DFT results

At the RPBE level, a (001) slab of ZrHoSb (I4/mmm, No. 139) shows a RPBE activation energy for NH₃* dissociation of 1.20 eV, an Ea(NH₃(g) dissociative adsorption, RPBE) of 0.57 eV, a final-state energy EFS for NH₃ dissociation (adjacent fragments, RPBE) of -0.71 eV, a RPBE energy of the NH₃ dissociation transition state relative to the gas-phase molecule and clean surface of 0.57 eV and a RPBE E_ads(NH₃, molecular) of -0.62 eV.

According to RPBE, a (110) slab of B2 AuMg has a RPBE activation energy for NH₃* dissociation of 1.48 eV, an Ea(NH₃(g) dissociative adsorption, RPBE) of 1.00 eV, a final-state energy EFS for NH₃ dissociation (adjacent fragments, RPBE) of -0.09 eV, a RPBE energy of the NH₃ dissociation transition state relative to the gas-phase molecule and clean surface of 1.00 eV and a RPBE E_ads(NH₃, molecular) of -0.48 eV.